Simulation summary

Task: estimate the r2SCAN+rVV10//rev-vdW-DF2 result for N2H4(ads) → 2 NH2(ads) on Rh(111) with 11.9 preadsorbed F atoms per nm² (supercell area of 1.01 nm²) (remark: the same calculation in rev-vdW-DF2 missed its lab check on clean surfaces' barriers; the layer rearranges into a higher form than its reference, and a lower one may exist; the slab's lower magnetic state isn't used).
Answer: reverse activation energy relative to the separately adsorbed products 1.82 eV

Q: What does RPBE//rev-vdW-DF2 give for the dissociation of adsorbed CH3CH2OH into adsorbed CH2CH2OH and H on Mo(110) with 2.3 preadsorbed Cp ligands per nm² (supercell area of 1.75 nm²)?
A: The reverse activation energy relative to the separately adsorbed products is 0.98 eV.

Task: estimate the r2SCAN+rVV10//rev-vdW-DF2 result for dissociation of adsorbed SiHCl3 into adsorbed SiHCl2 and adsorbed Cl on Ni-terminated δ-Ni2Si(100), axes ordered b < a < c, at a CO precoverage of 5.7 nm⁻² (supercell area of 1.05 nm²) (remark: the same calculation in rev-vdW-DF2 missed its lab check on clean surfaces' barriers; the layer rearranges into a higher form than its reference, and a lower one may exist; the saddle has no imaginary mode on a rigid slab; the barrier may be too low, as DFT didn't follow the whole path).
Answer: reverse activation energy relative to the separately adsorbed products 1.26 eV

Q: What does r2SCAN+rVV10//rev-vdW-DF2 give for the reaction SiH4* → SiH3* + H* on Si-terminated TaSi2(10-12) precovered with 7.9 Br per nm² (1.53 nm² cell) (remark: the same calculation in rev-vdW-DF2 missed its lab check on clean surfaces' barriers; the surface itself rearranges; an adsorbed state may be short-lived; the layer has a lower arrangement that the search missed; the layer rearranges into a higher form than its reference, and a lower one may exist; may include a further rebuilding of the surface; getting through the layer probably has a higher barrier)?
A: The reverse activation energy relative to the separately adsorbed products is 0.71 eV.

Task: estimate the RPBE//rev-vdW-DF2 result for the reaction SiH3CH3* → CH3* + SiH3* on Ru/Si-terminated CsCl-type RuSi(110) precovered with 2.1 tmm per nm² (0.97 nm² cell, tmm: trimethylenemethane) (remark: the surface itself rearranges).
Answer: reverse activation energy relative to the separately adsorbed products 1.83 eV, TS energy vs. gas-phase reactant 1.67 eV and transition-state energy relative to that on the clean surface, both referenced to the gas phase 1.07 eV

Q: What does optB88-vdW//rev-vdW-DF2 give for the reaction N2H4* → NH2NH* + H* on Ru(10-15) precovered with 5.9 C2H5 per nm² (1.35 nm² cell) (remark: the same calculation in rev-vdW-DF2 missed its lab check on clean surfaces' barriers; the layer rearranges into a lower form than its reference; the layer rearranges into a higher form than its reference, and a lower one may exist; the layer has a lower arrangement that the search missed; the barrier may be too high, as the path starts above the reactants' lowest state; the search may have missed a lower arrangement of the layer)?
A: The reverse activation energy relative to the separately adsorbed products is 1.35 eV.

Q: What does r2SCAN+rVV10//rev-vdW-DF2 give for the reaction SiH2I2* → SiHI2* + H* on Si-terminated CoSi2(111) precovered with 6.3 I per nm² (1.12 nm² cell) (remark: the same calculation in rev-vdW-DF2 missed its lab check on clean surfaces' barriers; the layer rearranges into a lower form than its reference; the layer has a lower arrangement that the search missed)?
A: The reverse activation energy relative to the separately adsorbed products is 1.11 eV.

Q: What does RPBE//rev-vdW-DF2 give for Ir(CH2CHCH2)(ads) → Ir(CH2CHCH)(ads) + H(ads) on Si-terminated IrSi(011), axes b < a < c, at an Si precoverage of 15.3 nm⁻² (supercell area of 1.57 nm²) (remark: the surface itself rearranges; the layer is metastable)?
A: The reverse activation energy relative to the separately adsorbed products is 2.10 eV.